compound  symmetry  functional  remark  highest Γ-point phonon frequency [cm^-1]
scheelite-type lanthanum arsenate  -  r2SCAN  without LO-TO splitting  829
lead chloride iodide  Pnma  r²SCAN+rVV10  without LO-TO splitting  187
Ti₂HoKO₆  Pbcm  r2SCAN  without LO-TO splitting  827
HfNaF₅  C2/c  r2SCAN  without LO-TO splitting  656
CoTeCl  C2/m  r²SCAN+rVV10  without LO-TO splitting  284
TaB₂PO₈  R3  r²SCAN+rVV10  without LO-TO splitting  1210
ordered LiI₀.₅Br₀.₅  P4/nmm  r²SCAN+D4  without LO-TO splitting  297
ordered In₀.₅Ga₀.₅S  Cm  r²SCAN+rVV10  without LO-TO splitting  329